Calculations on A15 V3Ir (space group Pm-3n) with r2SCAN0 yield a heat of formation of -0.65 eV/atom.
Calculations on monoclinic Ag4HgSi2S7 (space group Cc) with r²SCAN yield a Vzz at the Hg nucleus of 38.0 ×10²¹ V/m², an asymmetry parameter η of the Hg EFG tensor of 0.27, a Hg NQCC (absolute value) of 356 MHz and a position of the highest-frequency peak in the mercury NQR spectrum of 180 MHz.
With r2SCAN + SOC, we obtain for orthorhombic FeNbO4 (space group Pnc2) a magnetic anisotropy constant K of 0.17 MJ/m³ and a magneto-crystalline anisotropy energy E_MCA of 0.070 meV per magnetic atom.
Calculations on monoclinic V2Te3 (space group C2/m) with r²SCAN yield a highest magnon speed of 99 km/s and a slowest magnon speed of 18 km/s.
Calculations on HoAuSn (space group P63mc) with r²SCAN yield a Vzz at the Au nucleus of 3.08 ×10²¹ V/m², an asymmetry parameter η of the Au EFG tensor of 0.00, an Au NQCC (absolute value) of 40.7 MHz and a position of the highest-frequency peak in the gold NQR spectrum of 20.4 MHz.
With r²SCAN, we obtain for Ba4MgCd (space group P4/mmm) a magnetic moment of 0.00 μB/atom.
Calculations on tetragonal ZrRhPtGa (space group I-4m2) with r²SCAN yield a Vzz at the Pt nucleus of -3.74 ×10²¹ V/m² and an asymmetry parameter η of the Pt EFG tensor of 0.00.
Calculations on the 197Au Mössbauer spectrum of Fe2Pt8Au (space group C2/m) with r²SCAN yield an Au quadrupole splitting of -0.44 mm/s, a Vzz at the Au nucleus of -4.12 ×10²¹ V/m² and an asymmetry parameter η of the Au EFG tensor of 0.21.
With r2SCAN+rVV10, we obtain for triclinic RbY6C2Br12 (space group P-1) a hole mass mh at 9 degrees from [1−10] of 3.3 mₑ and a hole mass mh at 8 degrees from [110] of 9.6 mₑ.
Calculations on a vacant S site (Va(S)) in monoclinic Cu2MgSiTe3S (space group Cm) with DD-RSH-CAM yield an E(0/−1) - E_VBM of 1.59 eV, an E_CBM - E(0/−1) of 0.38 eV, an E(−1/−2) - E_VBM of 1.82 eV and an E_CBM - E(−1/−2) of 0.15 eV.
With r2SCAN+U+rVV10, we obtain for triclinic V3TeBr4Cl3 (space group P1) an electron effective mass at 15° from the normal to the ac plane of 10 mₑ, a conduction-band effective mass at 7° from the a axis of 20 mₑ and an electron effective mass at 15° from c* of 22 mₑ.
Calculations on monoclinic NiPt2 (space group P21/c) with r2SCAN + SOC yield a nickel orbital moment m_orb for the [1 0 0.58] spin direction of 0.020 μ_B and an orbital magnetic moment of nickel with spins along the b axis of 0.014 μ_B.
Calculations on tetragonal Ti4Fe5Zn (space group P4/mmm) with r²SCAN yield a magnon band width of 802 meV, a spin wave stiffness parameter Dsw of 1740 meV Å² and an exchange stiffness of 27 pJ/m.
Calculations on the 197Au Mössbauer spectrum of tetragonal BaAu2Bi2 (space group I4/mmm) with r2SCAN+rVV10 yield an Au quadrupole splitting of -2.59 mm/s, a Vzz at the Au nucleus of -24.5 ×10²¹ V/m² and an asymmetry parameter η of the Au EFG tensor of 0.00.
With HSE06 + SOC, we obtain for conduction electrons in tetragonal FeAl3 (space group P42/mnm) a maximum power factor divided by relaxation time at room temperature with a Seebeck coefficient magnitude of at least 100 μV/K of 6.9 ×10¹⁰ W/(m K² s).
Calculations on Zr2Ir2Ge (space group C2/c) with r²SCAN yield an Ir NQCC (absolute value) of 574 MHz and a position of the highest-frequency peak in the iridium NQR spectrum of 316 MHz.
Calculations on Nb4MoFe (space group P4/mmm) with r2SCAN + SOC yield a magnetic anisotropy constant K of 0.19 MJ/m³ and a magneto-crystalline anisotropy energy E_MCA of 0.12 meV per magnetic atom.
With r2SCAN with HSE06 band edges, we obtain for the W self-interstitial (W(i)) in hexagonal Tb3WO6(BO3) (space group P63) (in the growth regime where the defect forms most readily) (remark: further charges may be stable) an E_f(q = 0, EF = E_VBM) of 6.34 eV.
Calculations on rhombohedral LaSb5O12(10-14) on top of tetragonal InGaAs2(100) [zincblende (110)] with r2SCAN+rVV10 yield a work per unit area to separate the interface into two free surfaces of 0.62 J m⁻² and a potential step due to the interface dipole of 0.70 eV.
Calculations on the 197Au Mössbauer spectrum of monoclinic Ag4Au2Sn (space group C2/m) with r²SCAN yield an Au quadrupole splitting of -1.14 mm/s, a Vzz at the Au nucleus of -10.5 ×10²¹ V/m² and an asymmetry parameter η of the Au EFG tensor of 0.36.
Calculations on the 197Au Mössbauer spectrum of monoclinic VPdAu (space group C2/c) with r²SCAN yield an Au quadrupole splitting of -0.37 mm/s, a Vzz at the Au nucleus of -3.36 ×10²¹ V/m² and an asymmetry parameter η of the Au EFG tensor of 0.47.
With r²SCAN, we obtain for tetragonal V14MoAl (space group P4/mmm) a stiffness matrix element C13 of 92.5 GPa.
Calculations on the Ru-ended RuSi(111) (caesium chloride type)–Bi(0001) interface with r2SCAN+rVV10 yield a work of adhesion (lesser of the work of separation and twice the metal surface energy) of 0.70 J m⁻².
Calculations on tetragonal Mn6AlGe (space group P4/mmm) with r²SCAN yield a Mn 3d projected DOS at the Fermi level (states/eV per Mn atom) of 0.53, an Al 3p projected DOS at the Fermi level (states/eV per Al atom) of 0.15, a Ge 4s projected DOS at the Fermi level (states/eV per Ge atom) of 0.001 and a Ge 4p projected DOS at the Fermi level (states/eV per Ge atom) of 0.10.
With r²SCAN, we obtain for monoclinic Zr2Pd3Au2 (space group C2/m) a Vzz at the Au nucleus of 5.62 ×10²¹ V/m² and an asymmetry parameter η of the Au EFG tensor of 0.93.
With r2SCAN+rVV10, we obtain for monoclinic Cu2MnSnTe3S (space group Cm) a root-mean-square displacement of Cu along one axis at 0 K of 0.054 Å, a root-mean-square displacement of Mn along one axis at 0 K of 0.052 Å, a root-mean-square displacement of Sn along one axis at 0 K of 0.040 Å, a root-mean-square displacement of Te along one axis at 0 K of 0.041 Å and a root-mean-square displacement of S along one axis at 0 K of 0.053 Å.
Calculations on Ti-site Co (Co(Ti)) in cubic Sr6TiO8 (space group Fm-3m) (in the growth regime where the defect forms most readily) with r2SCAN with HSE06 band edges (remark: further charges may be stable) yield a formation energy with the Fermi level at midgap of 0.57 eV.
With r²SCAN, we obtain for tetragonal SrPt4B4 (space group I4/m) a Vzz at the Pt nucleus of -12.8 ×10²¹ V/m² and an asymmetry parameter η of the Pt EFG tensor of 0.13.
With HSE06 + SOC, we obtain for holes in CaBi2Te4 (space group R-3m) a maximum power factor divided by relaxation time at 900 K with a Seebeck coefficient magnitude of at least 100 μV/K of 11 ×10¹⁰ W/(m K² s).
With r²SCAN, we obtain for rhombohedral Sc2HfZr4 (space group R3m) an energy above the hull (EAH) of 56 meV per atom.
With r²SCAN, we obtain for Sr3CuN2 (space group C2/c) a shortest Cu–N bond length of 1.89 Å and a shortest Sr–N bond length of 2.55 Å.
Calculations on tetragonal Mn2CuGa4 (space group I4/mmm) with r²SCAN yield an elastic anisotropy (universal index) of 28.